Crystal & Symmetry & System & Theory & Remark & Electron band mass [mₑ] \\
\hline
monoclinic Sc$_{5}$CuSe$_{5}$S$_{3}$ & #8 & - & r2SCAN & doubtful: the result may have an error that comes from the set-up or the analysis & 0.63 \\
trigonal LaPbSbO$_{6}$ & #149 & - & r2SCAN & - & 0.51 \\
tetragonal Cd$_{3}$Zn$_{2}$S$_{3}$Te$_{2}$ & #119 & - & N12 & - & 0.10 \\
orthorhombic Pb$_{2}$CdSSe$_{2}$ & #44 & - & PBEsol & doubtful: the gap is so narrow that the bands may be inverted & 0.17 \\
triclinic Zn$_{4}$As$_{7}$P & #1 & - & PBEsol & - & 0.49 \\
Ca4Cu2S3O3 & C2 & - & r2SCAN & doubtful: the gap is so narrow that the bands may be inverted & 0.46 \\
Cs2SnCl2At2 & I4/mmm & - & r2SCAN+D3(BJ)-ATM & - & 0.28 \\
Ag2Cd4InGaSe8 & Amm2 & - & r2SCAN & - & 0.09 \\
ZrSHCl & R3m & sheet, 1 layer & r2SCAN+D3(BJ) & - & 2.47 \\
monoclinic Li$_{2}$ZnSiS$_{2}$Te$_{2}$ & #5 & - & SOGGA & - & 0.32 \\
monoclinic Ge$_{2}$Sb$_{4}$STe$_{7}$ & #6 & - & PBEsol & doubtful: the gap is so narrow that the bands may be inverted & 0.17 \\
tetragonal Mg$_{2}$GeSe$_{4}$ & #121 & - & PBEsol & - & 0.72 \\
monoclinic In$_{2}$Se$_{2}$S$_{3}$ & #12 & - & LDA & - & 0.21 \\
monoclinic Li$_{2}$CaBr$_{4}$ & #12 & - & LAK & - & 0.40 \\
orthorhombic AlVO$_{4}$ (aluminum orthovanadate) & #63 & - & PBEsol & doubtful & 2.27 \\
orthorhombic Cd$_{3}$HgSe$_{2}$S$_{2}$ & #38 & - & MS2 & - & 0.07 \\